First-principles data

We ran PBEsol ΔSCF on r²SCAN+rVV10 geometries on an N atom (bonded to 2 H and N; accepting an H bond from N, donating an H bond to O) of intact adsorbed N2H4 on aminated monoclinic HfO2(001), with 3.8 bridging NH2 and 3.8 bridging OH per nm² (coverage 0.95 per nm²) (remark: its lab check passed, but had no case like this; the surface is metastable, as it has a lower form) and found that its core-level N 1s binding energy (from the vacuum level of the adsorbate-free surface, calibrated to one measured line) is 404.96 eV. When a surface N atom (bonded to 2 Si, and to Ta of the adsorbate; 0.2 Å below the adsorbate-free surface's top heavy atom) beside intact adsorbed TaCl5 on beta-Si3N4 (0001) (clean surface) (surface coverage 0.67 nm⁻²) is calculated with PBEsol ΔSCF on r²SCAN+rVV10 geometries (remark: its lab check passed, but had no case like this; the surface is metastable, as it has a lower form; partly dissociated, with a bond stretched by over 18%; less sure, as electrons probably drifted into a level that the hole pulls down), the core-level N 1s binding energy (from the vacuum level of the adsorbate-free surface, calibrated to one measured line) is 403.62 eV and the core-level N 1s binding-energy shift (relative to the substrate's own line) is 0.80 eV.